First-principles data

## Pnma SrCO3(101) on C2/c BiVO4(010)
r²SCAN+rVV10 results
work of separation: 0.760 J m⁻²
closest atomic contact across the interface: 2.39 Å
interfacial dipole: -1.03 eV

## Fe5SiB2(213) slab (space group #140)
r2SCAN results
E_surf: 2.39 J m⁻²